At the DD-r2SCANH level, CsNaPH (space group P3m1) shows a calculated electronic band gap of 2.67 eV.
At the hybrid DFT (HSE06) level, La₃YO (space group Pm3̄m) (P = 1 GPa) shows a calculated electronic band gap of 0.00 eV.
At the DFT (r2SCAN) level, CaNi4SiP2 (space group P4/mmm) shows a calculated electronic band gap of 0.00 eV.
At the hybrid DFT (HSE06) level, WCo₂Ni (space group I4/mmm) shows a calculated electronic band gap of 0.00 eV.
At the sX-LDA level, ordered Cs₀.₂K₀.₈H (space group C2/m) ((001) biaxial strain, ε = -1%) shows a calculated electronic band gap of 3.19 eV.
According to DFT (r2SCAN), Sn₁₁C (space group P3m1) has a calculated electronic band gap of 0.00 eV.
According to HLE17, Zn₄SeS₂Te (space group I4̄) ((100) biaxial strain, ε = -1%) has a calculated electronic band gap of 2.41 eV.
At the BLYP level, beta-LiAl (space group Fd3̄m) shows a calculated electronic band gap of 0.00 eV. In the lab, it shows a band gap of 0 eV (NaTl type, metallic, no gap).
At the hybrid DFT (HSE06) level, TiV2Ru (space group F-43m) shows a calculated electronic band gap of 0.00 eV.
At the hybrid DFT (HSE06) level, LiBC4As4 (space group P-43m) shows a calculated electronic band gap of 3.50 eV.
At the DFT (r2SCAN) level, B₄PAsSb₂ (space group R3m) shows a calculated electronic band gap of 0.59 eV.
According to SCAN0, Ga3AlAsSb3 (space group Pmm2) (-2.4% biaxial strain in the (100) plane) has a calculated electronic band gap of 1.68 eV.